First-principles data

Q: What does r²SCAN give for Ca3AgGa3Ge2 (P-62m, No. 189)?
A: The elastic constant (C11) is 104 GPa, the elastic constant (C12) is 36.7 GPa, the elastic constant (C13) is 31.2 GPa, the elastic constant (C33) is 134 GPa and the elastic constant (C44) is 51.8 GPa.

Task: estimate the r²SCAN+rVV10 result for La2BiSe (R-3m, No. 166).
Answer: absorption of a small sphere in water (400 to 700 nm) 12 μm²/μm³ and absorption of a small sphere in water (700 to 1350 nm) 12 μm²/μm³

Task: estimate the r²SCAN+rVV10 result for MgAl2TeSe3 (P1, No. 1).
Answer: bulk modulus 38 GPa

Task: estimate the r²SCAN+U result for alpha-lithium ferrophosphate.
Answer: electron density of states mass 24 m_e, effective density of conduction states at 300 K 3e+21 per cm³, distance to the next conduction band of its spin 0.00 eV, hole mass 39 m_e, hole density of states mass 23 m_e and effective density of valence states at 300 K 2.8e+21 per cm³